{"formula": "reaction intermediate for cleavage of the Mo–O bond in MoO₂(OH)-OMoO₂OH (MoO₃ cluster model) by H₃PO₄ in aqueous solution", "case": "1 further explicit water, etchant at 1 mol/L, a path on which the metal first binds the new group; at this point: with the bond whole and a new group other than water on the metal", "xc": "B3LYP-D4/C-PCM", "Mo-O distance (bond to the leaving group) [Å]": 1.924}
{"formula": "the gas-phase reaction MoOF4 + Si(OSiH3)3 → MoF4 + Si(O)(OSiH3)3", "case": "second reactant: a molecular model of an E′ centre, which is a threefold Si with an unpaired electron; surface modeled: silica", "xc": "ωB97X-D3(BJ)", "Mo-O distance (reacting bond in the first reactant) [Å]": 1.63, "Mo-O Mayer bond order (reacting bond in the first reactant)": 2.07, "Hirshfeld charge on the Mo in the first reactant [e]": 1.13}
{"formula": "gas-phase protolysis MoCp2Cl2 + CH3OH → Mo(CH3O)CpCl2 + CpH", "xc": "ωB97X-D3(BJ)", "Mo-O distance (new bond in the first product) [Å]": 1.86, "Mo-O Mayer bond order (new bond in the first product)": 1.02, "Hirshfeld charge on the Mo in the first product [e]": 0.61, "H-C distance (new bond in the second product) [Å]": 1.11, "H-C Mayer bond order (new bond in the second product)": 0.92}